DFT results

| Crystal | Space group | Functional | Result |
|---|---|---|---|
| RbTiI₃ | P1, No. 1 | r²SCAN+U+rVV10 | elastic constant (C11) 21.2 GPa; elastic constant (C12) 10.5 GPa; elastic constant (C13) 10.5 GPa; elastic constant (C22) 24.2 GPa; elastic constant (C23) 11.4 GPa; elastic constant (C33) 23.9 GPa |
| strontium orthosilicate (Sr₂SiO₄) | P2₁/m, No. 11 | r²SCAN | elastic constant (C11) 124 GPa; elastic constant (C12) 37.4 GPa; elastic constant (C13) 63.1 GPa; elastic constant (C22) 92.9 GPa; elastic constant (C23) 50.4 GPa; elastic constant (C33) 125 GPa |
| SrBi2O3(TeO3) | R3 | r²SCAN | elastic constant (C15) 9.7 GPa |
| MgGaAlTe2Se2 | P1 | r²SCAN+rVV10 | elastic constant (C45) -0.4 GPa; elastic constant (C46) 1.4 GPa; elastic constant (C56) -0.5 GPa |
| ScZnGa | P-6m2 | r²SCAN | elastic constant (C11) 207 GPa; elastic constant (C12) 48.3 GPa; elastic constant (C13) 52.0 GPa; elastic constant (C33) 123 GPa; elastic constant (C44) 72.8 GPa |
| MnFeSbO6 | P42nm | r²SCAN+U | elastic constant (C11) 281 GPa; elastic constant (C12) 189 GPa; elastic constant (C13) 148 GPa; elastic constant (C33) 455 GPa; elastic constant (C44) 122 GPa; elastic constant (C66) 212 GPa |
| Ni₂CoSb | P4/mmm, No. 123 | r²SCAN | elastic constant (C11) 271 GPa; elastic constant (C12) 144 GPa; elastic constant (C13) 120 GPa; elastic constant (C33) 305 GPa; elastic constant (C44) 87.3 GPa; elastic constant (C66) 111 GPa |
| La6RhP2S3 | C2/m | r²SCAN+rVV10 | elastic constant (C46) -6.4 GPa |
| KH₂C₁₀O₈S₄ | P-1, No. 2 | r²SCAN | elastic constant (C44) 12.9 GPa; elastic constant (C55) 16.6 GPa; elastic constant (C66) 9.7 GPa; elastic constant (C14) -4.0 GPa; elastic constant (C15) -6.4 GPa; elastic constant (C16) 5.6 GPa |
| MgV4O8 | C2 | r²SCAN+U | elastic constant (C46) -2.5 GPa |
| C₇H₅AlCl₂O₂ | P-1, No. 2 | r²SCAN+rVV10 | elastic constant (C45) -1.5 GPa; elastic constant (C46) -0.3 GPa; elastic constant (C56) 0.8 GPa |
| TaPd₅Zn₄ | P4/mmm, No. 123 | r²SCAN | elastic constant (C11) 275 GPa; elastic constant (C12) 103 GPa; elastic constant (C13) 148 GPa; elastic constant (C33) 206 GPa; elastic constant (C44) 94.2 GPa; elastic constant (C66) 52.1 GPa |
| gadolinium fluoride sulfate (Gd(SO₄)F) | Pnma, No. 62 | r²SCAN | elastic constant (C11) 213 GPa; elastic constant (C12) 24.4 GPa; elastic constant (C13) 75.1 GPa; elastic constant (C22) 216 GPa; elastic constant (C23) 55.5 GPa; elastic constant (C33) 189 GPa |
| Ba2RhCuGa6 | R-3m | r²SCAN | elastic constant (C11) 126 GPa; elastic constant (C12) 50.9 GPa; elastic constant (C13) 37.6 GPa; elastic constant (C33) 109 GPa; elastic constant (C44) 32.8 GPa; elastic constant (C14) -16.1 GPa |
| Y3AgO6 | P-1 | r²SCAN | elastic constant (C45) 4.7 GPa; elastic constant (C46) -6.3 GPa; elastic constant (C56) -9.5 GPa |
| LaPt₂Si₂ | P4/nmm, No. 129 | r²SCAN | elastic constant (C11) 242 GPa; elastic constant (C12) 78.3 GPa; elastic constant (C13) 126 GPa; elastic constant (C33) 228 GPa; elastic constant (C44) 77.8 GPa; elastic constant (C66) 22.9 GPa |
| InMoO4 | C2/c | r²SCAN+U | elastic constant (C46) -13.2 GPa |
| Na₂CrCl₄ | P2₁/c, No. 14 | r²SCAN+U | elastic constant (C46) 2.5 GPa |
| Mg₃Hf₂ZrN₆ | C2/m, No. 12 | r²SCAN | elastic constant (C46) -35.1 GPa |
| Mg₂FeSbO₆ | P2₁/m, No. 11 | r²SCAN+U | elastic constant (C46) -5.4 GPa |
| In₂TiO₃ | Pnma, No. 62 | r²SCAN+U | elastic constant (C11) 56.3 GPa; elastic constant (C12) 28.3 GPa; elastic constant (C13) 15.8 GPa; elastic constant (C22) 68.4 GPa; elastic constant (C23) 28.1 GPa; elastic constant (C33) 52.4 GPa |
| VMo15 | Cmmm | r²SCAN | elastic constant (C11) 484 GPa; elastic constant (C12) 161 GPa; elastic constant (C13) 161 GPa; elastic constant (C22) 424 GPa; elastic constant (C23) 221 GPa; elastic constant (C33) 423 GPa |
| BaLa2Te4 | Cmcm | r²SCAN+rVV10 | elastic constant (C11) 71.0 GPa; elastic constant (C12) 29.9 GPa; elastic constant (C13) 24.9 GPa; elastic constant (C22) 53.2 GPa; elastic constant (C23) 32.6 GPa; elastic constant (C33) 54.7 GPa |
| Rb₂Cr₃As₃ | Amm2, No. 38 | r²SCAN | elastic constant (C44) 19.0 GPa; elastic constant (C55) 13.5 GPa; elastic constant (C66) 14.7 GPa |